Calculated properties

Se$_2$Te (space group C2) by HSE06+D3 (remark: without LO-TO splitting) → ω$_{max}$(Γ) 237 cm^-1
Nb$_2$NiPt (space group Cmmm) by DFT (PBEsol) → mean atomic volume 14.9 A^3/atom